Simulation summary

orthorhombic La2 S5 Sb1 (space group Pbam) | HSE06 | volume 23 Å³/atom
La7Co2In3 (space group Cmmm) | r²SCAN+rVV10 | volume 29 Å³/atom
rhombohedral Bi1 C3 Ti4 (space group R-3m) | r2SCAN | volume 13 Å³/atom
cubic Hf1 O1 S1 (space group P213) | r²SCAN+rVV10 | volume 15 Å³/atom
tetragonal B2 Cr1 Mo2 (space group P4/mbm) | r2SCAN | volume 11 Å³/atom
tetragonal Ag1 Cu1 Hg1 S4 Si1 (space group I-4) | r²SCAN+rVV10 | volume 20 Å³/atom
monoclinic Ag4 In1 Mg1 (space group C2/m) | r2SCAN | volume 18 Å³/atom
cubic H1 Rh6 Ti2 (space group Fm-3m) | r2SCAN | volume 13 Å³/atom
cubic In1 Ni2 O4 (space group Fd-3m) | r2SCAN | volume 11 Å³/atom
cubic Co6 Ni1 Ti1 (space group Fm-3m) | r2SCAN | volume 11 Å³/atom
monoclinic S3 Sb1 Te1 (space group P21/m) | r²SCAN+rVV10 | volume 27 Å³/atom
hexagonal C2 Cr4 Ga1 Zn1 (space group P-6m2) | r2SCAN | volume 12 Å³/atom
tetragonal Al1 Ga1 Sb2 (space group P-4m2) | r²SCAN+rVV10 | volume 29 Å³/atom
orthorhombic Cu2 Sn1 Te4 Tl2 (space group Ibam) | r2SCAN | volume 31 Å³/atom
orthorhombic B2 Co1 Fe2 (space group Cmmm) | r2SCAN | volume 9 Å³/atom
Sr2CdBr6 (space group P-3) | r²SCAN+rVV10 | volume 29 Å³/atom